Computed values

1. MoZr3O8 (space group C222, orthorhombic): PBEsol magnetization M 0.17 μB per atom
2. Co2NiIr2Al5 (space group Cm, monoclinic): HSE06 magnetization M 0.24 μB per atom
3. MnFe2Ga(100) surface (space group Immm, orthorhombic), 8.8-Å-thick slab: HSE06 magnetization M 2.42 μB per atom
4. UAg2Tl2Se4(010) surface (space group C2/m, monoclinic), 4.2-Å-thick slab: PBEsol magnetization M 0.22 μB per atom
5. FeCo5Pd2(11-20) surface (space group P3m1, trigonal), 3.8-Å-thick slab: HSE06 (remark: doubtful: the cells may be in different spin or electronic states, so their differences needn't come from the stated change) magnetization M 1.76 μB per atom
6. NpAl4 (space group Imma): PBEsol+SOC (remark: not the ground state) magnetization M 0.69 μB per atom
7. HfZrVS6 (space group R3, rhombohedral): r2SCAN+rVV10 magnetization M 0.11 μB per atom
8. double perovskite Ba2YOsO6(110) surface, 8.8-Å-thick slab: HSE06 (remark: not the ground state) magnetization M 0.25 μB per atom